a (11-20)-oriented ordered Ga0.25Al0.75P0.5As0.5 surface (P3m1) (5.9 Å thick film) was studied in DFT (LDA), where its valence band maximum below the vacuum level equals 5.7 eV.

Within SOGGA, ordered Sn0.2Ge0.8S0.4Te0.6 (R3m) (remark: doubtful: it includes the strain energy of another functional's geometry) is found to have an E_form of -0.2 eV/atom.

V substituting for Cu in 3R β-CuCNS (R3m) (12.5% V) was studied in DFT (r2SCAN), where its total spin magnetic moment of the cell equals 4 Bohr magnetons.

Within TM, a (11-20)-oriented HgSbAs surface (R3m) (7.8 Å thick film) is found to have an E_vac − E_CBM of 4.0 eV.

Within hybrid DFT (HSE06), a silver-for-mercury substitution (next to 2 Se and 2 Te) in CdHg2SeTe2 (C2) (1 out of 10) is found to have a calculated widest gap in the density of states around EF of 0.333 eV and a calculated HOMO-LUMO gap of 0.000 eV.

Within DFT (r2SCAN), SrLa2Bi9 (P4/mmm) is found to have an a of 4.992 Å and a c-axis lattice parameter of 15.25 Å.

Within hybrid DFT (HSE06), a neutral F vacancy (6-fold site) in Rb4TlF5 (I4) (40-atom cell) is found to have a calculated widest gap in the density of states around EF of 3.644 eV, a calculated HOMO-LUMO gap of 1.292 eV, a total spin magnetic moment of the cell of 1 Bohr magnetons and a largest local spin magnetic moment μ_spin of 0.100 Bohr magnetons.

the lanthanum nickel silver silicide LaNiAgSi2 (P4/nmm) was studied in hybrid DFT (HSE06), where its calculated energy band gap equals 0.0 eV.